Simulation summary

formula & system & theory & result \\
\hline
gaseous SeI4 & name: selenium tetraiodide & ωB97M-V//ωB97X-D3(BJ) & change in the cation's energy on relaxing from the neutral's geometry (the cation is rearranged) -1.06 eV; change in the anion's energy on relaxing from the neutral's geometry (the anion is rearranged) -1.14 eV \\
gaseous TiCl4(SMe2) & name: tetrachloro(dimethyl sulfide)titanium & ωB97M-V//ωB97X-D3(BJ) & change in the cation's energy on relaxing from the neutral's geometry (the cation is in loosely held pieces) -1.01 eV; change in the anion's energy on relaxing from the neutral's geometry -0.52 eV \\